V_O–N complex near the a-SiO2/a-InGaZnO4 interface, z = 2.2 Å into amorphous InGaZnO4, with z = 0 at interface 1 by r2SCAN (remark: one site in one model; not checked against measurements) => binding energy E_b referenced to an isolated N atom, positive for a bound state, with the defect charge unchanged at 0 3.90 eV